Simulation summary

Compound; System; Theory; Remark; Net Bader charge on the adsorbate [e]; Work function change on adsorption [eV]; Highest harmonic wavenumber of the adsorbate [cm-1]
O2(ads) on Ru(0001) precovered with cyclopentadienyl (Cp) groups at 1.3 per nm²; 1.59 nm² cell; rev-vdW-DF2; "an adsorbed state may be short-lived; it may split as it lands"; -0.94; 0.15; 570